crystal; case; theory; remark; principal ⁷⁵As hyperfine value (smallest in size) [MHz]; principal ⁷⁵As hyperfine value (middle in size) [MHz]; principal ⁷⁵As hyperfine value (largest in size) [MHz]
GaAs; vacancy–H complex (V_{As}–H_{i}), charge -1, spin 1/2, about C1 symmetry, nucleus: As with 4 Ga at 2.44 to 2.49 Å, 2.49 Å from the atom with the most spin; DFT-HSE06; "this charge is never the stable one; the isotropic part lacks core polarization; in a test radical the isotropic part was over 25% off the all-electron value"; 142; 146; 216